DFT results

Crystal  Case  Functional  Final-state Ga–O bond length (new bond) [Å]
α-cristobalite SiO2(101) with a single-silanol density of 4.9 nm⁻²  reaction Ge-O-H* + GaMe3 → Ge-O-GaMe2* + CH4 (next cycle's ligand exchange; following O-H* + GeCl4 → O-GeCl3* + HCl and then O-GeCl3* + H2O → O-GeCl2(OH)* + HCl and then O-GeCl2(OH)* + H2O → O-GeCl(OH)2* + HCl and then O-GeCl(OH)2* + H2O → O-Ge(OH)3* + HCl; the grafted Ge is bonded to one O of the surface), calculated in a cell of 1.63 square nanometers  r²SCAN+rVV10  1.82